Simulation summary

Task: estimate the RPBE ΔSCF on r2SCAN+rVV10 geometries result for a surface Ta atom (bonded to 5 N, and to Sn of the adsorbate; 0.7 Å below the adsorbate-free surface's top heavy atom) beside reacted Sn(NMe2)4 (split into C6H18N3Sn (on Ta) and C2H6N (on Ta)) on bare cubic TaN(100), distorted (coverage 0.65 per nm²) (remark: its lab check passed, but had no case like this; the thin slab distorts; the surface is metastable, as it has a lower form; the slab is probably too thin, so it may be 0.4 eV off; other products may be lower).
Answer: core-level Ta 4f7/2 binding-energy shift (relative to the substrate's own line) -0.28 eV

Task: estimate the PBEsol ΔSCF on r2SCAN+rVV10 geometries result for a Ta atom (in C8H20N2OTa; bonded to 2 N and O, and to O of the surface) of the adsorbed product of the step O-Ta(NtBu)(NEt2)2* + H2O → O-Ta(NtBu)(NEt2)(OH)* + HNEt2 (earlier: Ta(NtBu)(NEt2)3 binds at O-H and loses NEt2 as HNEt2) on amorphous Ta2O5 with 4.7 OH per nm² (coverage 0.79 per nm²) (remark: its lab check passed, but had no case like this; one small patch, and a learned potential made the glass; the surface is metastable, as it has a lower form; the product may have lower forms; less sure for a transition metal in a compound).
Answer: core-level Ta 4f7/2 binding-energy shift (relative to the substrate's own line) -1.39 eV

Q: What does r2SCAN ΔSCF on r2SCAN+rVV10 geometries give for a Ta atom (in C8H24N4Ta; bonded to 4 N, and to 2 O of the surface) of the adsorbed product of the step O-H* + Ta(NMe2)5 → O-Ta(NMe2)4* + HNMe2 on hydroxylated wurtzite ZnO(0001) with a bridging OH density of 5.6 × 10¹⁴ cm⁻² (at a coverage of 0.92/nm²) (remark: not checked against measurements; the slab has an unscreened polarization field; the product may have lower forms; less sure for a transition metal in a compound)?
A: The core-level Ta 4f7/2 binding-energy shift (relative to Ta bonded to 5 N in gaseous Ta(NMe2)5) is -1.83 eV, the initial-state part of the Ta 4f7/2 shift (relative to Ta bonded to 5 N in gaseous Ta(NMe2)5) is -1.01 eV and the final-state (screening) part of the Ta 4f7/2 shift (relative to Ta bonded to 5 N in gaseous Ta(NMe2)5) is -0.82 eV.